Simulation summary

When an O atom (bonded to 2 In and 2 Zn at 2.03 to 2.14 Å) in a-InGaZnO4 (cooling rate 3 K/ps) (defect-free, quenched sample 1) is calculated with HSE06 on r²SCAN geometries (remark: such values missed their lab check; a learned potential made the glass; the sign means little, as η is near 1), the ¹⁷O quadrupole coupling constant (C_Q) is 1.58 MHz.